Ti6PtAu [#200], zinc dopant on a gold site (Zn_Au), 1 in 4; HSEsol; density of states within about 0.4 eV of the Fermi level 0.755 states/eV per atom
Sr8PtBi5 [#82], neutral interstitial strontium (Sr_i), 28-atom cell; HSE06 hybrid DFT; density of states within about 0.4 eV of the Fermi level 0.022 states/eV per atom
La4Au3Ag [#6]; vdW-DF-cx; density of states within about 0.4 eV of the Fermi level 0.908 states/eV per atom
Sn5SiGe4 [Cm]; HSEsol; density of states within about 0.4 eV of the Fermi level 0.046 states/eV per atom
Hf3Ti3Al2 [#47], germanium dopant on an aluminum site (Ge_Al), 1 in 8; r2SCAN meta-GGA; density of states within about 0.4 eV of the Fermi level 0.960 states/eV per atom
CaYNi2As2 [#164], antimony dopant on an arsenic site (Sb_As), 12.5% Sb; DFT (PBEsol); density of states within about 0.4 eV of the Fermi level 0.558 states/eV per atom
Sc2SbBi [#194]; DFT (PBEsol) (remark: doubtful); density of states within about 0.4 eV of the Fermi level 0.283 states/eV per atom
Mg4Ta3TiN8 [#166], neutral vacant magnesium site (Va_Mg) (site 2 of 2), 32-atom cell; MS1; density of states within about 0.4 eV of the Fermi level 0.244 states/eV per atom
Ba2PdAu6Si [#166]; WC; density of states within about 0.4 eV of the Fermi level 0.379 states/eV per atom
Y2Cu7Al [#115], lithium dopant on a copper site (Li_Cu) (site 2 of 5), 1 in 28; r2SCAN meta-GGA; density of states within about 0.4 eV of the Fermi level 0.497 states/eV per atom
La2Rh3Zn [#166], neutral hydrogen interstitial defect (H_i), 24-atom cell; r2SCAN meta-GGA; density of states within about 0.4 eV of the Fermi level 0.421 states/eV per atom
Cr23C6 [#225], nitrogen dopant on a carbon site (N_C), 1 in 6; HSE03; density of states within about 0.4 eV of the Fermi level 0.597 states/eV per atom